{"formula": "a-Si3N4 (4.3 NH2/nm², 4.3 NH/nm²) vs. a-SiO2 (4.1 OH/nm²)", "case": "initial uptake of tricarbonyl(trimethylenemethane)ruthenium after the inhibitor (dimethylamino)trimethylsilane (100 Pa; a layer with a one-molecule gap in each cell wherever it stays), precursor at 10 Pa", "xc": "transition-state theory on ωB97M-V//r2SCAN+rVV10 (no better than guessing on published processes)", "remark": "r2SCAN+rVV10 missed its lab check on sticking probabilities; first steps on ideal surfaces, not a film's selectivity; one patch of a glass that a learned potential made; the limits are for a further step that takes 1 s or no time; the reference surface relaxed to a lower form; the slab has a lower form; this approach missed its lab check on selectivity; uptake on SiO2 is rough", "lower limit of log10 of the uptake rate on Si3N4 over that on SiO2 (150 °C)": 4.3, "lower limit of log10 of the uptake rate on Si3N4 over that on SiO2 (250 °C)": 3.0, "upper limit of log10 of the uptake rate on Si3N4 over that on SiO2 (150 °C)": 5.6, "upper limit of log10 of the uptake rate on Si3N4 over that on SiO2 (250 °C)": 5.7}